Computed values

According to r2SCAN, monoclinic Ta3H2 (space group C2/m, monoclinic) has an Im ε_inter at ħω = 3 eV of 16 and an Im ε_inter at ħω = 5 eV of 16. At the r2SCAN level, tetragonal LiAcMgPt2 (space group I-4m2, tetragonal) shows an Im ε_inter at ħω = 3 eV of 11 and an Im ε_inter at ħω = 5 eV of 5.1. According to r2SCAN, orthorhombic RuSb (space group Pnma, orthorhombic) has an Im ε_inter at ħω = 0.5 eV of 24, an Im ε_inter at ħω = 0.75 eV of 17, an Im ε_inter at ħω = 1 eV of 15, an Im ε_inter at ħω = 1.25 eV of 15, an Im ε_inter at ħω = 1.5 eV of 13 and an Im ε_inter at ħω = 2 eV of 19. At the r2SCAN level, RuRhAl2 (space group Fm-3m) shows an Im ε_inter at ħω = 0.5 eV of 28, an Im ε_inter at ħω = 0.75 eV of 11, an Im ε_inter at ħω = 1 eV of 5.4, an Im ε_inter at ħω = 1.25 eV of 4.2, an Im ε_inter at ħω = 1.5 eV of 5.0 and an Im ε_inter at ħω = 2 eV of 9.0. At the r2SCAN level, orthorhombic Pd2RuTe2 (space group Ibam, orthorhombic) shows an Im ε_inter at ħω = 0.5 eV of 55, an Im ε_inter at ħω = 0.75 eV of 40, an Im ε_inter at ħω = 1 eV of 27, an Im ε_inter at ħω = 1.25 eV of 20, an Im ε_inter at ħω = 1.5 eV of 23 and an Im ε_inter at ħω = 2 eV of 26. According to r2SCAN, Pd3Te2Se6 (space group R-3) has an Im ε_inter at ħω = 3 eV of 11 and an Im ε_inter at ħω = 5 eV of 5.1. According to r2SCAN, orthorhombic CaPtGaSn (space group Cmc2_1, orthorhombic) has an Im ε_inter at ħω = 0.5 eV of 37, an Im ε_inter at ħω = 0.75 eV of 34, an Im ε_inter at ħω = 1 eV of 27, an Im ε_inter at ħω = 1.25 eV of 23, an Im ε_inter at ħω = 1.5 eV of 20 and an Im ε_inter at ħω = 2 eV of 15. According to r2SCAN, tetragonal Y2IrCu3Ge4 (space group P-4m2, tetragonal) has an Im ε_inter at ħω = 3 eV of 12 and an Im ε_inter at ħω = 5 eV of 9.0. At the r2SCAN level, tetragonal Sr2Rh3PdGe4 (space group P-4m2, tetragonal) shows an Im ε_inter at ħω = 3 eV of 7.0 and an Im ε_inter at ħω = 5 eV of 5.7. According to r2SCAN, monoclinic Ba3In2 (space group C2/c, monoclinic) has an Im ε_inter at ħω = 0.5 eV of 30, an Im ε_inter at ħω = 0.75 eV of 30, an Im ε_inter at ħω = 1 eV of 33, an Im ε_inter at ħω = 1.25 eV of 25, an Im ε_inter at ħω = 1.5 eV of 15 and an Im ε_inter at ħω = 2 eV of 11. According to r²SCAN+rVV10, 3R-tantalum carbosulfide has an Im ε_inter at ħω = 0.5 eV of 56, an Im ε_inter at ħω = 0.75 eV of 23, an Im ε_inter at ħω = 1 eV of 6.5, an Im ε_inter at ħω = 1.25 eV of 3.1, an Im ε_inter at ħω = 1.5 eV of 2.5 and an Im ε_inter at ħω = 2 eV of 2.6. At the r2SCAN level, orthorhombic Ba2Pt3Si5 (space group Ibam, orthorhombic) shows an Im ε_inter at ħω = 3 eV of 10 and an Im ε_inter at ħω = 5 eV of 7.6. At the r2SCAN level, hexagonal SrPt4Ga6 (space group P-6m2, hexagonal) shows an Im ε_inter at ħω = 3 eV of 8.9 and an Im ε_inter at ħω = 5 eV of 7.9. According to r2SCAN, trigonal Ba3BiSn2O9 (space group P-3m1, trigonal) has an Im ε_inter at ħω = 3 eV of 2.6 and an Im ε_inter at ħω = 5 eV of 1.3. According to r2SCAN, cubic TaV2Ru (space group F-43m, cubic) has an Im ε_inter at ħω = 0.5 eV of 69, an Im ε_inter at ħω = 0.75 eV of 53, an Im ε_inter at ħω = 1 eV of 46, an Im ε_inter at ħω = 1.25 eV of 37, an Im ε_inter at ħω = 1.5 eV of 41 and an Im ε_inter at ħω = 2 eV of 34. According to r2SCAN, tetragonal La2Zn4GaAl3 (space group P-4m2, tetragonal) has an Im ε_inter at ħω = 0.5 eV of 33, an Im ε_inter at ħω = 0.75 eV of 26, an Im ε_inter at ħω = 1 eV of 29, an Im ε_inter at ħω = 1.25 eV of 27, an Im ε_inter at ħω = 1.5 eV of 24 and an Im ε_inter at ħω = 2 eV of 27. According to r2SCAN, monoclinic BaMg3Au (space group P2_1/m, monoclinic) has an Im ε_inter at ħω = 3 eV of 5.6 and an Im ε_inter at ħω = 5 eV of 2.5. According to r2SCAN, filled skutterudite BaRu4Sb12 has an Im ε_inter at ħω = 0.5 eV of 32, an Im ε_inter at ħω = 0.75 eV of 13, an Im ε_inter at ħω = 1 eV of 10, an Im ε_inter at ħω = 1.25 eV of 7.0, an Im ε_inter at ħω = 1.5 eV of 4.1 and an Im ε_inter at ħω = 2 eV of 15. According to r2SCAN, rhombohedral Mg2Pd3P (space group R-3m, rhombohedral) has an Im ε_inter at ħω = 0.5 eV of 24, an Im ε_inter at ħω = 0.75 eV of 17, an Im ε_inter at ħω = 1 eV of 19, an Im ε_inter at ħω = 1.25 eV of 22, an Im ε_inter at ħω = 1.5 eV of 27 and an Im ε_inter at ħω = 2 eV of 17. According to r2SCAN, ScMg4Pd5 (space group P4/mmm) has an Im ε_inter at ħω = 0.5 eV of 63, an Im ε_inter at ħω = 0.75 eV of 28, an Im ε_inter at ħω = 1 eV of 17, an Im ε_inter at ħω = 1.25 eV of 13, an Im ε_inter at ħω = 1.5 eV of 11 and an Im ε_inter at ħω = 2 eV of 10. According to r2SCAN, NdCo2B2 (space group I4/mmm) has an Im ε_inter at ħω = 0.5 eV of 18, an Im ε_inter at ħω = 0.75 eV of 19, an Im ε_inter at ħω = 1 eV of 28, an Im ε_inter at ħω = 1.25 eV of 23, an Im ε_inter at ħω = 1.5 eV of 20 and an Im ε_inter at ħω = 2 eV of 17. According to r2SCAN, tetragonal Ti2AlSi2 (space group P4/mbm, tetragonal) has an Im ε_inter at ħω = 0.5 eV of 41, an Im ε_inter at ħω = 0.75 eV of 28, an Im ε_inter at ħω = 1 eV of 20, an Im ε_inter at ħω = 1.25 eV of 17, an Im ε_inter at ħω = 1.5 eV of 17 and an Im ε_inter at ħω = 2 eV of 26. According to r2SCAN, TaSi (space group Immm) has an Im ε_inter at ħω = 3 eV of 17 and an Im ε_inter at ħω = 5 eV of 8.7. According to r²SCAN+rVV10, tetragonal SrMnSb2 (space group P4/nmm, tetragonal) has an Im ε_inter at ħω = 3 eV of 9.6 and an Im ε_inter at ħω = 5 eV of 8.1.